First-principles data

Calculations on CsRu(PO4)2 (R-3) with r2SCAN yield a valence-band separation Ev1 − Ev2 within the VBM spin channel of 0.26 eV.

With r2SCAN, we obtain for Li2AgPuCl6 (R3) a Pu-site μ_spin magnitude (incl. SOC) of 4.55 μB and a total spin magnetization with SOC of 4.85 μB per formula unit.